{"compound": "Sr₃BaCs₄As₂Sb₂", "space_group": "Fmm2", "method": "DFT (PBEsol)", "remark": "doubtful", "directionally averaged hole effective mass (harmonic mean) [m₀]": 1.205}
{"compound": "LiAcPH", "space_group": "P4/nmm", "method": "r2SCAN meta-GGA", "directionally averaged hole effective mass (harmonic mean) [m₀]": 0.550}
{"compound": "AlGeTe₃", "space_group": "P-31m", "method": "optB86b-vdW", "directionally averaged hole effective mass (harmonic mean) [m₀]": 0.303}
{"compound": "Ga3Al2P2Sb3", "space_group": "R3m", "method": "r2SCAN meta-GGA", "directionally averaged hole effective mass (harmonic mean) [m₀]": 0.164}
{"compound": "CdPb2S3", "space_group": "Immm", "method": "optPBE-vdW", "directionally averaged hole effective mass (harmonic mean) [m₀]": 0.285}
{"compound": "GaBNP", "space_group": "P3m1", "system": "-1.2% (0001) biaxial strain", "method": "LAK", "directionally averaged hole effective mass (harmonic mean) [m₀]": 0.391, "elastic strain energy [meV atom⁻¹]": 5.031, "mean in-plane stress σ∥ (positive = tensile) [GPa]": -5.073}
{"compound": "Hf₂TiS₄Se₂", "space_group": "P-3m1", "method": "r²SCAN+rVV10", "remark": "doubtful: the gap is so narrow that the bands may be inverted", "directionally averaged hole effective mass (harmonic mean) [m₀]": 0.313}
{"compound": "Li₂NaI₃Br₆", "space_group": "C2/m", "method": "HSE06 hybrid DFT", "directionally averaged hole effective mass (harmonic mean) [m₀]": 1.304, "largest normal-mode wavenumber at the simulation cell's Brillouin-zone center [cm-1]": 215.5}
{"compound": "Al₂Ag₂SO₃", "space_group": "Pc", "method": "r2SCAN meta-GGA", "directionally averaged hole effective mass (harmonic mean) [m₀]": 2.393, "largest normal-mode wavenumber at the simulation cell's Brillouin-zone center [cm-1]": 898.5, "energy of mixing ΔE_mix (reference states: AgAlO₂ and AgAlS₂, both in space group Pna21) [meV atom⁻¹]": -4.533}
{"compound": "Cu₂MgSiS₃Se", "space_group": "Cm", "method": "r²SCAN+SOC", "directionally averaged hole effective mass (harmonic mean) [m₀]": 0.765}
{"compound": "NaCaAt3", "space_group": "P63/mmc", "method": "r2SCAN meta-GGA", "directionally averaged hole effective mass (harmonic mean) [m₀]": 0.876}
{"compound": "LiLa2NbO6", "space_group": "P21/c", "method": "WC", "remark": "doubtful", "directionally averaged hole effective mass (harmonic mean) [m₀]": 2.352}
{"compound": "SrBi2Al2O7", "space_group": "R32", "method": "DFT (PBEsol)", "remark": "doubtful", "directionally averaged hole effective mass (harmonic mean) [m₀]": 3.896}
{"compound": "Ti₂MgCaO₆", "space_group": "R3", "method": "revTPSS", "remark": "doubtful", "directionally averaged hole effective mass (harmonic mean) [m₀]": 1.965}
{"compound": "Zn₂SrP₂", "space_group": "P-3m1", "system": "at 3 GPa", "method": "DFT (PBEsol)", "directionally averaged hole effective mass (harmonic mean) [m₀]": 0.211}
{"compound": "In₆Te₃Se₂S", "space_group": "P1", "method": "optB86b-vdW", "directionally averaged hole effective mass (harmonic mean) [m₀]": 0.236}
{"compound": "BiAuS₂", "space_group": "R-3m", "method": "r²SCAN+D4", "directionally averaged hole effective mass (harmonic mean) [m₀]": 0.584}
{"compound": "AuNaLi₂O", "space_group": "P4/mmm", "method": "PBEsol+D3", "directionally averaged hole effective mass (harmonic mean) [m₀]": 0.317}
{"compound": "ScLuLa₂O₆", "space_group": "P-6m2", "method": "TASK", "directionally averaged hole effective mass (harmonic mean) [m₀]": 1.737}
{"compound": "Hg₂Cd₂S₃Te", "space_group": "Pc", "method": "r2SCAN meta-GGA", "directionally averaged hole effective mass (harmonic mean) [m₀]": 0.215, "largest normal-mode wavenumber at the simulation cell's Brillouin-zone center [cm-1]": 278.1, "energy of mixing ΔE_mix (reference states: Hg₄S₃Te and Cd₄S₃Te, both in space group Pmn21) [meV atom⁻¹]": 3.487}
{"compound": "Cd₅S₃Te₂", "space_group": "I-4m2", "method": "revTPSS", "directionally averaged hole effective mass (harmonic mean) [m₀]": 0.240}
{"compound": "Cd₅ZnMgTe₇", "space_group": "Cm", "method": "r2SCAN meta-GGA", "directionally averaged hole effective mass (harmonic mean) [m₀]": 0.279, "arithmetic mean of the Voigt and Reuss shear moduli [GPa]": 15.10, "aggregate Young's modulus Y (VRH) [GPa]": 40.32, "largest normal-mode wavenumber at the simulation cell's Brillouin-zone center [cm-1]": 253.8, "energy of mixing ΔE_mix (reference states: Mg₂Cd₅Te₇ and Zn₂Cd₅Te₇, both in space group Imm2) [meV atom⁻¹]": 1.065, "Hill-averaged Poisson ratio": 0.336}
{"compound": "TlInMo2O8", "space_group": "P-3m1", "method": "rev-vdW-DF2+U", "remark": "doubtful", "directionally averaged hole effective mass (harmonic mean) [m₀]": 2.780}
{"compound": "TaLu₂ScO₇", "space_group": "Cmcm", "method": "HSE06 hybrid DFT", "directionally averaged hole effective mass (harmonic mean) [m₀]": 1.568}